DFT results

formula  symmetry  theory  result
YNbGe  P4/nmm  DFT (r2SCAN)  Ge-site Vzz -0.36 ×10²¹ V/m²; electric field gradient asymmetry η at the germanium nucleus 0.00; magnitude of e²qQ/h at the Ge site 1.73 MHz; highest NQR transition frequency for Ge 0.288 MHz
CsCdInBr₄  P2₁/m  r2SCAN+rVV10  In-site Vzz -5.19 ×10²¹ V/m²; electric field gradient asymmetry η at the indium nucleus 0.34; magnitude of e²qQ/h at the In site 96.8 MHz; highest NQR transition frequency for In 16.0 MHz
Yb₃SiO  Pnma  DFT (r2SCAN)  Si-site Vzz 1.81 ×10²¹ V/m²; electric field gradient asymmetry η at the silicon nucleus 0.66; O-site Vzz 0.26 ×10²¹ V/m²; electric field gradient asymmetry η at the oxygen nucleus 0.28; magnitude of e²qQ/h at the O site 0.162 MHz; highest NQR transition frequency for O 0.048 MHz
Ba₂MnSbSe₅  Cmc2₁  r2SCAN+rVV10  Mn-site Vzz 1.67 ×10²¹ V/m²; electric field gradient asymmetry η at the manganese nucleus 0.74; magnitude of e²qQ/h at the Mn site 13.4 MHz; highest NQR transition frequency for Mn 3.69 MHz; Sb-site Vzz -14.0 ×10²¹ V/m²; electric field gradient asymmetry η at the antimony nucleus 0.14
DyNiAl₂  Cmcm  DFT (r2SCAN)  Ni-site Vzz 2.96 ×10²¹ V/m²; electric field gradient asymmetry η at the nickel nucleus 0.17; magnitude of e²qQ/h at the Ni site 11.6 MHz; highest NQR transition frequency for Ni 5.82 MHz; Al-site Vzz 2.19 ×10²¹ V/m²; electric field gradient asymmetry η at the aluminum nucleus 0.16
BaCo2Al9  P6/mmm  DFT (r2SCAN)  Ba-site Vzz -0.56 ×10²¹ V/m²; electric field gradient asymmetry η at the barium nucleus 0.00; magnitude of e²qQ/h at the Ba site 3.18 MHz; highest NQR transition frequency for Ba 1.59 MHz; Co-site Vzz -2.77 ×10²¹ V/m²; electric field gradient asymmetry η at the cobalt nucleus 0.00
C₁₆H₁₇NO₃  P-1  r2SCAN+rVV10  N-site Vzz -7.05 ×10²¹ V/m²; electric field gradient asymmetry η at the nitrogen nucleus 0.27; magnitude of e²qQ/h at the N site 3.48 MHz; highest NQR transition frequency for N 2.85 MHz
CsRb2VCl6  P21/m  r2SCAN+U+rVV10  Cs-site Vzz -6.85 ×10²¹ V/m²; electric field gradient asymmetry η at the cesium nucleus 0.93; magnitude of e²qQ/h at the Cs site 0.568 MHz; highest NQR transition frequency for Cs 0.110 MHz; V-site Vzz 7.36 ×10²¹ V/m²; electric field gradient asymmetry η at the vanadium nucleus 0.44